Calculated properties

crystal  symmetry  functional  result
F3OV  #14  r²SCAN+rVV10  NN V–O separation 1.55 Å; NN V–F separation 1.72 Å
HfNi6Sb  #123  r2SCAN  NN Hf–Ni separation 2.61 Å; first-neighbor distance r(Ni–Ni) 2.61 Å; NN Ni–Sb separation 2.61 Å
PdSi3Y  #10  r2SCAN  first-neighbor distance r(Si–Si) 2.34 Å; NN Pd–Si separation 2.37 Å; NN Y–Pd separation 3.07 Å
AgK3S6U2  #12  r²SCAN+rVV10  NN U–S separation 2.71 Å; NN Ag–S separation 2.85 Å; NN K–S separation 3.08 Å
Ag5Cu  #8  r2SCAN  NN Cu–Ag separation 2.74 Å; first-neighbor distance r(Ag–Ag) 2.79 Å
PdO2  Cmce  r²SCAN+rVV10  NN Pd–O separation 2.01 Å
Cu3Y5  #2  r2SCAN  first-neighbor distance r(Cu–Cu) 2.48 Å; NN Y–Cu separation 2.76 Å
Ga3Ni2RuZr3  #189  r2SCAN  NN Ni–Ga separation 2.57 Å; NN Ru–Ga separation 2.60 Å; NN Zr–Ni separation 2.74 Å
FrN2P  #15  r2SCAN  NN P–N separation 1.66 Å; NN Fr–N separation 3.36 Å
Pt4Zn3Zr2  #12  r2SCAN  first-neighbor distance r(Zn–Zn) 2.46 Å; NN Pt–Zn separation 2.69 Å; NN Zr–Pt separation 2.77 Å
SrY5  #38  r2SCAN  first-neighbor distance r(Y–Y) 3.55 Å; first-neighbor distance r(Sr–Sr) 3.69 Å
CMn6W6  #227  r2SCAN  NN W–C separation 2.16 Å; first-neighbor distance r(Mn–Mn) 2.38 Å
hexagonal K3Sb  -  r²SCAN+rVV10  NN K–Sb separation 3.48 Å
AlRhY  #189  r2SCAN  NN Rh–Al separation 2.60 Å; NN Y–Rh separation 2.91 Å
Co2InLa2  #55  r2SCAN  first-neighbor distance r(Co–Co) 2.25 Å; NN Co–In separation 2.99 Å; NN La–Co separation 3.00 Å
C6H3Ag2ClO4S  #14  r²SCAN+rVV10  NN H–C separation 1.08 Å; NN C–O separation 1.31 Å; first-neighbor distance r(C–C) 1.38 Å; NN O–S separation 1.46 Å; NN C–Cl separation 1.74 Å; NN Ag–O separation 2.29 Å